Calculated properties

crystal; system; method; remark; mean nearest-neighbour distance of tellurium [Å]; distance of Te from the ideal lattice position [Å]; average first-shell distance around the replaced atom in the undoped lattice [Å]
tellurium-doped 2H-MoSe2 (P63/mmc) at a doping concentration of 2.0×10²¹ cm⁻³ (6.25% of Se sites); bulk layered crystal, periodic array of neutral dopants, at the undoped r2SCAN+rVV10 lattice, site symmetry 3m; r2SCAN+rVV10; not checked against measurements; 2.696; 0.17; 2.530